Simulation summary

r2SCAN+rVV10 predicts that Al$_5$HgMg$_2$BiTe$_9$ (#1) has an enthalpy of formation of -0.55 eV per atom.

r2SCAN+U gives jarosite (KFe$_3$S$_2$O$_{14}$H$_6$) an enthalpy of formation of -1.56 eV per atom.

r2SCAN gives Sr2PdO3 (Immm) a magnetization M of 0.00 μB per atom.

r2SCAN predicts that TiAlBiSrO$_6$ (#146) has a bulk modulus of 127 GPa.

r2SCAN gives Sc3Zr4Pd4 (I4/mmm) an enthalpy of formation of -0.59 eV per atom.

RPBE predicts that the (010) face of SnGaNi$_2$ (#31) (remark: relaxed again to a volume 8% larger than its try's) has a H adsorption energy (RPBE) of -0.04 eV.

HSE06 gives AlCuCs$_2$Cl$_5$F (#2) a calculated direct band gap of 4.88 eV, a calculated band gap including spin-orbit coupling of 4.78 eV, a crystal density of 2.61 g/cm3 and an energy relative to competing phases of 25 meV/atom.

r2SCAN predicts that CoFeP (#189) (remark: the magnetic order is undecided) has a maximum on-site magnetic moment of 2.24 μ_B, a spontaneous magnetization of 0.80 T, a spin polarization ratio at the Fermi energy (absolute value) of 54 % and an energy by which FM order is favored over the best competing order of 4 meV per magnetic atom.

r2SCAN predicts that BiCu6O8 (R-3) has a crystal density of 7.12 g/cm3, an energy relative to competing phases of 150 meV/atom, a cohesive energy (E$_{coh}$) of 3.92 eV per atom and a D(E$_F$) of 0.24 per eV per atom.

r2SCAN+rVV10 predicts that Bi$_3$NaO$_8$ (#12) has a crystal density of 7.95 g/cm3, an energy relative to competing phases of 97 meV/atom and a cohesive energy (E$_{coh}$) of 3.68 eV per atom.

r2SCAN gives the (110) face of NiCa$_2$Si$_3$ (#20) (spin-paired calculation) a workfunction of 3.79 eV.

r2SCAN gives the (0001) surface of V4Au2C3 (P-3m1) (remark: on (0001), O next to Au, H to Au and V) a final-state energy for H$_2$O dissociation onto adjacent sites (r2SCAN) of 1.55 eV.